DFT results

At the HSE06 level, NKN (KNaNb2O6) [P4mm, No. 99] (2:2 superlattice) shows a median energy of optical excitations of 8.181 eV.